Relaxed structures from a DFT study of these cases:
- a Ge dangling bond (backed by two Ge and one O) with added Cl near the interface of GeO2 on Ge(001)
- a Ge dangling bond (backed by two Ge and one O) near the interface of GeO2 on Ge(001)

They can include metastable forms and reference structures, such as a clean host or a free molecule. Learned potentials proposed many of the starting structures, and made any amorphous part.

A periodic cell (ClGe124H5O63), relaxed in r2SCAN:
193
Lattice="11.3532 0 0 0 11.3532 0 0.4811 -0.3806 28.5721" pbc="T T T"
O 5.023 4.812 0.104
H 4.358 9.271 0.056
O 5.799 0.57 0.58
O 3.163 2.828 0.817
O 8.577 8.228 0.788
H 11.15 5.433 1.032
Ge 7.221 1.371 1.305
Ge 2.037 7.434 1.28
Ge 9.763 9.469 1.31
Ge 1.967 1.649 1.424
Ge 4.286 4.024 1.509
Ge 10.186 4.358 1.526
Ge 3.867 9.164 1.481
Ge 7.454 7.106 1.658
Ge 8.607 11.189 2.643
Ge 0.183 2.747 2.749
Ge 2.949 5.633 2.74
Ge 0.198 8.393 2.65
Ge 3.052 11.178 2.691
Ge 5.919 2.785 2.826
Ge 5.737 8.352 2.854
Ge 8.744 5.591 3.024
Ge 4.487 1.255 4.149
Ge 10.071 1.263 4.082
Ge 1.523 9.881 4.139
Ge 1.554 4.197 4.185
Ge 7.188 9.861 4.163
Ge 7.257 4.169 4.313
Ge 4.396 6.907 4.273
Ge 10.218 7.046 4.262
Ge 3.021 2.726 5.527
Ge 8.707 2.69 5.594
Ge 2.96 8.425 5.572
Ge 8.677 8.46 5.563
Ge 0.112 11.256 5.583
Ge 5.811 5.546 5.709
Ge 0.203 5.582 5.678
Ge 5.852 11.256 5.65
Ge 1.566 1.336 6.962
Ge 10.098 4.141 7.022
Ge 7.268 7.032 7.005
Ge 4.4 9.824 7.008
Ge 10.066 9.85 7.039
Ge 7.283 1.311 7.051
Ge 4.392 4.104 7.063
Ge 1.605 7.007 7.065
Ge 2.977 -0.089 8.386
Ge 0.174 2.738 8.431
Ge 8.667 5.587 8.402
Ge 0.141 8.41 8.439
Ge 5.836 8.423 8.436
Ge 8.674 -0.096 8.489
Ge 5.845 2.714 8.457
Ge 3.007 5.571 8.478
Ge 4.388 1.303 9.839
Ge 7.257 4.187 9.829
Ge 1.589 9.833 9.816
Ge 10.117 1.331 9.876
Ge 1.565 4.152 9.882
Ge 4.444 6.997 9.88
Ge 10.066 6.986 9.855
Ge 7.233 9.836 9.89
Ge 0.198 -0.123 11.247
Ge 8.689 2.803 11.242
Ge 5.766 -0.111 11.278
Ge 3.007 2.733 11.281
Ge 5.846 5.559 11.29
Ge 11.483 5.577 11.278
Ge 3.01 8.444 11.262
Ge 8.655 8.398 11.293
Ge 7.18 1.411 12.567
Ge 1.574 7.014 12.644
Ge 1.625 1.258 12.685
Ge 4.404 4.167 12.719
Ge 10.088 4.177 12.74
Ge 7.23 6.977 12.728
Ge 10.131 9.825 12.656
Ge 4.377 9.843 12.771
Ge 8.631 -0.014 13.848
Ge 11.555 2.67 14.041
Ge 5.806 2.732 14.134
Ge 2.959 5.61 14.091
Ge 11.579 8.417 14.121
Ge 8.663 5.608 14.18
Ge 5.767 8.366 14.152
Ge 2.989 -0.083 14.263
Ge 7.315 9.889 15.261
Ge 10.054 1.261 15.354
Ge 1.636 4.062 15.458
Ge 7.203 4.167 15.552
Ge 4.243 7.035 15.641
Ge 10.145 7.039 15.568
Ge 4.492 1.294 15.683
Ge 1.551 9.829 15.707
Ge 9.143 9.017 16.578
Ge 10.889 10.806 16.735
Ge 8.889 2.876 16.752
Ge 11.309 5.233 16.754
Ge 6.091 -0.16 16.856
Ge 5.611 5.463 16.896
Ge 3.295 3.036 17.02
O 9.939 4.223 17.195
Ge 3.008 8.548 17.262
O 4.476 4.258 17.565
H 7.006 0.712 17.709
O 6.42 6.42 18.163
O 8.34 8.921 18.167
O 10.846 0.211 18.348
O 8.522 2.14 18.325
Ge 4.829 9.762 18.347
O 2.49 2.471 18.499
Cl 0.96 5.318 18.659
O 2.23 7.812 18.71
O 10.722 7.807 19.249
O 4.048 11.091 19.22
O 6.853 3.91 19.575
O 5.559 8.738 19.61
Ge 6.409 7.212 19.731
Ge 9.175 8.549 19.659
Ge 8.341 2.991 19.834
Ge 0.984 8.218 19.869
O 1.088 9.96 19.996
Ge 11.004 10.949 19.97
O 9.794 3.895 20.145
Ge 2.658 2.905 20.194
O 3.945 4.076 20.319
O 8.017 7.492 20.416
O 9.592 10.027 20.506
Ge 5.598 4.382 20.726
Ge 4.051 0.163 20.9
O 5.703 6.117 20.918
O 11.297 0.969 20.974
O 1.298 3.637 20.983
O 2.909 1.444 21.107
O 8.111 1.874 21.155
O 5.672 0.664 21.333
Ge 10.985 3.889 21.423
O 1.236 7.628 21.493
O 3.593 10.129 21.837
Ge 6.643 1.88 22.112
O 10.85 5.49 22.053
O 5.983 3.506 22.194
O 5.74 8.358 22.586
Ge 11.143 1.189 22.708
O 10.561 2.835 22.758
Ge 0.418 6.759 22.779
Ge 4.473 9.447 23.168
O 10.034 -0.005 23.274
O 3.449 2.809 23.591
O 10.451 7.584 23.635
O 1.243 1.018 23.671
O 7.044 1.483 23.746
O 7.728 6.382 23.738
Ge 6.138 7.132 23.797
O 1.702 6.255 23.866
H 3.948 3.537 23.982
O 4.683 6.107 23.97
O 3.261 8.603 24.1
O 5.048 10.799 24.121
Ge 3.192 6.914 24.538
Ge 6.576 0.069 24.648
Ge 2.125 2.234 24.566
Ge 9.262 6.725 24.626
O 7.93 10.311 24.665
Ge 9.523 -0.301 24.926
O 1.073 3.582 24.909
O 10.089 5.255 25.104
O 6.037 8.21 25.19
O 10.505 9.767 25.559
H 9.493 0.941 25.791
O 2.827 1.48 25.98
Ge 11.273 4.309 25.981
O 8.751 7.622 26.056
O 6.408 0.667 26.286
O 3.086 6.686 26.272
Ge 7.106 8.011 26.544
O 1.726 10.154 26.493
O 10.402 3.002 26.777
O 0.455 7.713 26.923
Ge 11.541 9.432 26.895
Ge 2.663 0.143 27.07
O 0.863 5.097 27.239
O 6.397 6.608 27.3
Ge 1.747 6.62 27.427
O 6.916 9.454 27.514
O 4.199 10.77 27.493
O 8.138 4.357 27.639
Ge 5.94 10.934 27.559
Ge 9.374 3.227 28.195
Ge 6.963 5.402 28.44
O 10.816 9.917 28.418
O 1.774 0.672 28.483
O 8.614 1.657 28.507

A periodic cell (ClGe124H5O63), relaxed in HSE06:
193
Lattice="11.3532 0 0 0 11.3532 0 0.4811 -0.3806 28.5721" pbc="T T T"
O 5.014 4.832 0.146
H 4.329 9.294 0.076
O 5.81 0.554 0.578
O 8.576 8.241 0.825
O 3.155 2.832 0.859
H 11.16 5.439 1.053
Ge 7.209 1.358 1.324
Ge 2.03 7.428 1.3
Ge 9.764 9.475 1.338
Ge 1.961 1.653 1.449
Ge 4.277 4.027 1.534
Ge 10.187 4.367 1.542
Ge 3.854 9.168 1.507
Ge 7.452 7.113 1.669
Ge 0.191 8.389 2.669
Ge 3.038 11.179 2.716
Ge 8.6 11.189 2.666
Ge 0.173 2.748 2.765
Ge 5.909 2.777 2.84
Ge 2.94 5.635 2.762
Ge 5.731 8.352 2.868
Ge 8.737 5.593 3.037
Ge 10.064 1.264 4.097
Ge 4.477 1.254 4.166
Ge 1.545 4.196 4.2
Ge 1.512 9.877 4.156
Ge 7.179 9.86 4.179
Ge 7.25 4.165 4.321
Ge 4.389 6.909 4.287
Ge 10.21 7.045 4.277
Ge 3.013 2.727 5.538
Ge 8.7 2.689 5.604
Ge 2.952 8.425 5.583
Ge 8.669 8.46 5.573
Ge 0.102 11.255 5.596
Ge 5.805 5.544 5.717
Ge 0.195 5.581 5.69
Ge 5.844 11.255 5.663
Ge 1.558 1.335 6.969
Ge 10.09 4.141 7.031
Ge 7.261 7.029 7.01
Ge 4.392 9.823 7.018
Ge 10.056 9.849 7.048
Ge 7.276 1.311 7.059
Ge 4.384 4.104 7.071
Ge 1.599 7.007 7.073
Ge 2.968 -0.088 8.392
Ge 0.167 2.736 8.436
Ge 8.66 5.587 8.407
Ge 5.83 8.42 8.44
Ge 11.486 8.41 8.443
Ge 8.666 -0.097 8.496
Ge 5.837 2.714 8.462
Ge 2.999 5.57 8.483
Ge 4.38 1.303 9.842
Ge 7.249 4.187 9.831
Ge 1.581 9.833 9.818
Ge 10.11 1.331 9.88
Ge 1.558 4.151 9.884
Ge 4.438 6.996 9.881
Ge 10.059 6.986 9.858
Ge 7.225 9.834 9.893
Ge 0.189 -0.125 11.247
Ge 8.682 2.803 11.241
Ge 5.759 -0.113 11.277
Ge 2.998 2.733 11.283
Ge 5.838 5.559 11.289
Ge 11.476 5.576 11.277
Ge 3.004 8.444 11.259
Ge 8.648 8.399 11.295
Ge 7.173 1.41 12.561
Ge 1.569 7.014 12.636
Ge 1.617 1.256 12.681
Ge 4.396 4.168 12.717
Ge 10.081 4.175 12.738
Ge 7.222 6.977 12.724
Ge 10.124 9.825 12.657
Ge 4.369 9.843 12.767
Ge 8.623 -0.013 13.846
Ge 11.546 2.668 14.036
Ge 5.798 2.728 14.123
Ge 2.952 5.614 14.085
Ge 5.76 8.365 14.143
Ge 11.576 8.416 14.111
Ge 8.655 5.607 14.171
Ge 2.981 -0.085 14.255
Ge 7.305 9.89 15.254
Ge 10.042 1.264 15.351
Ge 1.627 4.063 15.446
Ge 7.194 4.165 15.537
Ge 4.239 7.042 15.632
Ge 10.139 7.04 15.551
Ge 4.483 1.293 15.668
Ge 1.543 9.827 15.694
Ge 9.142 9.02 16.559
Ge 8.875 2.878 16.747
Ge 11.293 5.23 16.733
Ge 10.886 10.807 16.722
Ge 6.078 -0.159 16.85
Ge 5.604 5.461 16.877
Ge 3.287 3.034 16.997
O 9.923 4.228 17.164
Ge 2.998 8.548 17.25
O 4.469 4.252 17.52
H 6.998 0.719 17.695
O 6.416 6.398 18.149
O 8.353 8.915 18.146
O 10.861 0.185 18.342
O 8.504 2.153 18.317
Ge 4.814 9.766 18.342
O 2.5 2.47 18.479
Cl 0.943 5.315 18.628
O 2.206 7.796 18.675
O 10.711 7.792 19.24
O 4.059 11.082 19.241
O 6.856 3.917 19.585
Ge 9.171 8.54 19.639
O 5.559 8.719 19.566
Ge 6.405 7.202 19.703
Ge 8.334 2.991 19.83
Ge 0.973 8.188 19.847
O 1.08 9.922 19.98
Ge 11.014 10.925 19.961
Ge 2.664 2.904 20.168
O 9.791 3.877 20.151
O 3.952 4.067 20.289
O 8.008 7.49 20.385
O 9.598 10.012 20.48
Ge 5.592 4.386 20.717
Ge 4.06 0.167 20.913
O 1.289 3.625 20.931
O 5.692 6.118 20.889
O 11.333 0.921 20.98
O 2.936 1.463 21.095
O 8.092 1.884 21.15
O 5.669 0.675 21.355
Ge 10.992 3.867 21.412
O 1.207 7.597 21.468
O 3.606 10.148 21.864
Ge 6.637 1.896 22.116
O 10.866 5.451 22.071
O 5.972 3.513 22.181
O 5.725 8.349 22.598
Ge 11.189 1.164 22.706
O 10.587 2.797 22.731
Ge 0.412 6.743 22.772
Ge 4.479 9.45 23.187
O 10.106 -0.036 23.296
O 3.453 2.858 23.644
O 10.441 7.548 23.632
O 1.287 1.043 23.668
O 7.714 6.372 23.738
O 7.028 1.507 23.751
Ge 6.128 7.121 23.797
O 1.706 6.273 23.852
H 3.942 3.589 24.034
O 4.672 6.109 23.98
O 3.276 8.602 24.119
O 5.076 10.789 24.133
Ge 3.185 6.916 24.544
Ge 2.13 2.256 24.593
Ge 9.246 6.705 24.622
Ge 6.587 0.091 24.654
O 7.944 10.349 24.651
Ge 9.542 -0.301 24.93
O 1.046 3.571 24.938
O 10.069 5.248 25.13
O 6.039 8.189 25.187
O 10.47 9.764 25.623
H 9.52 0.959 25.771
O 2.816 1.505 26.01
Ge 11.254 4.307 26.003
O 8.728 7.605 26.041
O 6.414 0.661 26.296
O 3.065 6.675 26.272
Ge 7.095 7.998 26.543
O 1.697 10.207 26.493
O 10.386 3.011 26.807
Ge 11.544 9.452 26.929
O 0.485 7.744 26.974
Ge 2.663 0.162 27.085
O 0.839 5.115 27.246
O 6.4 6.604 27.313
Ge 1.746 6.616 27.443
O 6.889 9.444 27.498
O 4.197 10.781 27.485
Ge 5.935 10.929 27.56
O 8.117 4.338 27.686
Ge 9.366 3.224 28.224
O 1.79 0.673 28.506
Ge 6.953 5.405 28.457
O 10.842 9.92 28.462
O 8.628 1.657 28.559
